Simulation summary

formula  space group  system  method  remark  electron band mass [m0]
tetragonal Ge5SiN8  I-4  ε_biax = +0.5% in the (001) plane  PBEsol  -  0.25
rhombohedral Sc5Al2N7  R-3m  +2% [0001] uniaxial strain  PBE  -  0.31
Hf3SiO8  P2/m  at 10 GPa  vdW-DF-C09  -  0.62
PbSnF2Cl2  P4mm  -  PBE  -  0.45
trigonal CaZn2P2  P-3m1  ε_biax = -1.5% in the (11-20) plane  PBEsol  -  0.32
trigonal K3Cl2Br  P-3m1  ε_biax = -2% in the (0001) plane  LDA (VWN)  -  0.37
trigonal WMo3S7Se  P3m1  ε_biax = -1% in the (0001) plane  vdW-DF-C09  -  0.60
monoclinic GeSiO4  C2  +2.4% [100] uniaxial strain  PBE  -  0.65
monoclinic Na5AgF6  P2/m  +2.4% [100] uniaxial strain  LDA  -  0.68
trigonal ZrTe2O8  P-3m1  -  PBE  -  0.59
rhombohedral ScBiO3  R32  -  LDA  -  2.49
orthorhombic Pb3SnTi2O9  Cmmm  P = 4.5 GPa  r2SCAN  doubtful  1.28